Simulation summary

Calculations on a random alloy of AlSb0.927N0.073 (F-43m, no. 216) with HSE06 yield a calculated band gap of 0.8 eV.

With r2SCAN, we obtain for a dilute In solute in diiron silicide (P-3m1, no. 164) (remark: it replaces Si) a heat of solution at saturation of 2.61 eV and a change of volume of 9.8 Å³ per solute atom.

Calculations on an Al_{Si}-Hf_{Si} pair in alpha-quartz silica (P3_221, no. 154) with HSE06 yield a binding energy (positive if they attract) (Al_Si(0) + Hf_Si(0) → Al_Si–Hf_Si(0)) of 0.13 eV and a binding energy (positive if they attract) (Al_Si(-1) + Hf_Si(0) → Al_Si–Hf_Si(-1)) of -0.17 eV.

With r2SCAN, we obtain for a (100) slab of silver orthosilicate (P4_2/n, no. 86) (terminated by Ag (out of AgO), with O (out of AgO), Ag, O, Si, O, Ag, AgO, AgO and Ag beneath) a surface energy of 0.9 J/m2.

Calculations on O_{i} in BaSi(PO4)2 (C2/m, no. 12) with r²SCAN with HSE06 band edges (remark: further charges may be stable) yield a unpaired electrons (charge +1) of 1, a unpaired electrons (charge 0) of 0.00 and a unpaired electrons (charge -2) of 0.00.

With r²SCAN with HSE06 band edges, we obtain for Ga_{Ge} in antifluorite dicalcium germanide (under the most favorable growth conditions for the defect) a formation energy with Fermi level in mid gap of 0.57 eV.

With r²SCAN+rVV10, we obtain for a random alloy of Bi1.25Fe0.75S3 (Pnma, no. 62) (remark: The cell didn't keep the structure that is given, since its atoms moved up to 1.2 Å from their sites and it was strained by 20%, so its values are those of a distorted form) a volume of 25 Å³/atom.

With HSE06, we obtain for Mg on In's site in CaIn2O4 (Fd-3m) (remark: further charges may be stable) a transition level above valence band (+1/0) of 0.21 eV, a transition level below conduction band (+1/0) of 3.35 eV, a transition level above valence band (0/-1) of 0.73 eV and a transition level below conduction band (0/-1) of 2.83 eV.